{"formula": "Ga1 In1 O4 Zn1", "sg": "R3m, rhombohedral", "case": "zirconium incorporated on the zinc sublattice, ordered model, q = +2, n_def = 1×10²⁰ cm⁻³, T = 300 K, BTE-RTA without phonon-carrier scattering", "xc": "r²SCAN + T-matrix and Boltzmann transport", "remark": "this method missed its lab check on dopants that give free carriers; the defect's scattering is probably a little low; the real, disordered material conducts heat much less well", "MFP at the 50% point of the phonon thermal conductivity accumulation function [nm]": 200}